First-principles data

compound & space group & case & functional & calculated smallest direct gap [eV] \\
\hline
PdP2 & C2/c & - & PBE & 0.719 \\
SnGeN2 & No. 46 & -0.5% biaxial strain in the (001) plane & PBE0@PBE & 2.822 \\